First-principles data

crystal, case, functional, remark, ⁷⁵As nuclear quadrupole coupling constant [MHz], EFG asymmetry (Vxx − Vyy)/Vzz
ZB GaAs, "nitrogen-for-arsenic substitution complexed with a gallium antisite on the arsenic site, charge +1, spin 1/2, about C1 symmetry, nucleus: As with 4 Ga at 2.44 to 2.46 Å, 4.06 Å from the atom with the most spin", HSE, "rough, as it's sensitive to the k-mesh", 6.59, 0.41